- ordered Mg0.75Zn0.25O [No. 15]: RPBE formation enthalpy -2.30 eV per atom